the phi-In₂Ag (100) surface (t_film = 13.6 Å) was studied in SevenNet-0 (machine-learned potential), where its E_surf equals 0.40 J m⁻². The (010) surface of Y4CuIn [P21/m] (10.4 Å film) was studied in hybrid DFT (HSE06), where its work function φ equals 2.59 eV.